{"compound": "NaLiNb2O6", "space_group": "R3", "method": "DFT-PBE", "volume [Å³ per atom]": 11.8}
{"compound": "Pb3Ge5", "space_group": "No. 21", "method": "DFT (LDA)", "remark": "doubtful: it includes the strain energy of another functional's geometry", "formation energy [eV per atom]": 0.21}
{"compound": "SnGeSe2", "space_group": "No. 123", "method": "DFT-PBE", "volume [Å³ per atom]": 25.4}
{"compound": "Ba3ZrHf2O9", "space_group": "P4/mmm", "method": "DFT-r2SCAN", "computed band gap [eV]": 3.86}
{"compound": "HfWSi", "space_group": "No. 216", "method": "MACE-MPA-0 (machine-learned potential)", "formation energy [eV per atom]": 0.52}
{"compound": "SnGe2Sb2S6", "space_group": "No. 160", "method": "MS2", "remark": "doubtful: the average over energy may be far from the value at the Fermi level itself, and can even change the other way", "density of states within about 0.4 eV of the Fermi level [states/eV per atom]": 0.158}
{"compound": "ScNbO4", "space_group": "P-4m2", "method": "TPSS", "hole mass (harmonic mean over directions) [m_e]": 1.256}
{"compound": "AlMoN2", "space_group": "No. 164", "system": "cell parameters taken from CrMoN2", "method": "PET-OMat-S (machine-learned potential)", "lowest optical phonon at the zone centre (negative if imaginary) [cm⁻¹]": 227.3}
{"compound": "Hf2ZrTiO8", "space_group": "No. 25", "system": "at 4.5 gigapascals", "method": "PBE+U", "hole mass (harmonic mean over directions) [m_e]": 1.633}
{"compound": "Hf3NbC4", "space_group": "Pm-3m", "method": "DFT-r2SCAN", "bulk modulus [GPa]": 263}
{"compound": "Ge2InSbTe5", "space_group": "No. 164", "method": "rev-vdW-DF2", "lattice constant a [Å]": 4.233, "lattice constant c [Å]": 34.62, "density [g/cm³]": 6.306, "mean distance to the nearest neighbour [Å]": 2.930, "shortest distance from In to its first shell of neighbours [Å]": 2.936, "longest distance from In to its first shell of neighbours [Å]": 3.107, "lab value": "density 6.4356 g/cm³ (trigonal, X-ray density from lattice parameters)"}
{"compound": "CdCl2 (cadmium dichloride)", "space_group": "No. 58", "method": "DFT-PBEsol", "static dielectric constant": 11.7}